| Compound | Space group | System | Theory | Result |
|---|---|---|---|---|
| ordered MnAl$_{2.5}$Ga$_{0.5}$ | No. 58 | - | PBEsol+DMFT | maximum long-time d-shell magnetic moment in the paramagnetic phase 0.775 μB; max. d-shell μ$_{inst}$ 1.995 μB; quasiparticle mass enhancement factor m*/m$_{b}$ 1.813 |
| NbWMn4 | F-43m | Zr_W defect, on 1 of 4 sublattice sites | PBEsol+DMFT | maximum long-time d-shell magnetic moment in the paramagnetic phase 0.583 μB; max. d-shell μ$_{inst}$ 2.081 μB |
| intermetallic CoIn$_{2}$ | No. 140 | - | PBEsol+DMFT | maximum long-time d-shell magnetic moment in the paramagnetic phase 0.238 μB; max. d-shell μ$_{inst}$ 1.403 μB; quasiparticle mass enhancement factor m*/m$_{b}$ 1.397 |
| double perovskite Sr$_{2}$CoTeO$_{6}$ | - | Ni on the Co site, 1 in 4 | PBEsol+DMFT | maximum long-time d-shell magnetic moment in the paramagnetic phase 2.833 μB; max. d-shell μ$_{inst}$ 2.863 μB |
| intermetallic NbRuCoAg | No. 47 | Fe on the Co site, 1 in 8 | PBEsol+DMFT | maximum long-time d-shell magnetic moment in the paramagnetic phase 2.054 μB; max. d-shell μ$_{inst}$ 2.460 μB |
| tantalum vanadium nitride Ta$_{2}$VN$_{3}$ | No. 187 | neutral interstitial B atom, 24-atom cell | PBEsol+DMFT | maximum long-time d-shell magnetic moment in the paramagnetic phase 0.156 μB; max. d-shell μ$_{inst}$ 1.698 μB |
| rubidium magnesium chromium fluoride RbMgCrF$_{6}$ | No. 149 | Mn on the Cr site, 1 in 6 | PBEsol+DMFT | maximum long-time d-shell magnetic moment in the paramagnetic phase 3.918 μB; max. d-shell μ$_{inst}$ 3.959 μB |
| Cs2MnBr6 | Fm-3m | - | PBEsol+DMFT | maximum long-time d-shell magnetic moment in the paramagnetic phase 3.440 μB; max. d-shell μ$_{inst}$ 3.641 μB |